First-principles data

1. reaction Rh(cod)Cp(g) + 1/9 (CH3)3CNH2(g) → Rh(s) + 5/6 cod(g) + 7/6 CpH(g) + 5/18 CH3CCH(g) + 1/9 HCN(g), cod: 1,5-cyclooctadiene: optB88-vdW//rev-vdW-DF2 (remark: this method missed its lab check, putting depositions too far uphill) electronic energy of reaction 1.19 eV, free energy of reaction, ΔGr, at 200 °C and a partial pressure of 1 bar for each gas -0.07 eV, free energy of reaction, ΔGr, at 300 °C and a partial pressure of 1 bar for each gas -0.32 eV, free energy of reaction, ΔGr, at 400 °C and a partial pressure of 1 bar for each gas -0.56 eV
2. 4H-silicon carbide in P63mc, #186, substitutional zinc on the silicon site, 4H polytype, charge -1, spin 1/2, on the hexagonal site of Si, about Cs symmetry, nucleus: C with 3 Si at 1.85 to 1.86 Å and 1 Zn at 2.17 Å, with the most spin: DD-PBE0 on HSE06 geometries isotropic ¹³C hyperfine coupling constant 44.2 MHz, dipolar part of the ¹³C hyperfine interaction, (A∥ − A_iso)/2 41.8 MHz, Voronoi spin population of the atom 0.441 electrons
3. copper in Fm-3m, #225, cleavage through a sheet of Si on Cu sites in the (111) plane, 4.52 Si atoms/nm² (1 per 4 primitive surface cells), charge-neutral supercell, cleaved between atomic layers 2.06 Å apart: RPBE on rescaled r2SCAN geometries (remark: not checked against measurements) ideal work of separation to form two relaxed surfaces 2.01 J/m²
4. IGZO in P2/m, #10, zinc-site vacancy adjacent to a hydrogen interstitial, Ga and Zn ordered in rows, charge -1, Cs symmetry, atom: the defect's H, with 1 O as neighbours: DFT-r2SCAN d(H···O) to the closest acceptor that O–H points towards 2.31 Å, D···A distance (O–H···O, nearest acceptor faced by the bond) 2.96 Å, θ(O-H...O) to the closest acceptor in front of the O-H bond 123 °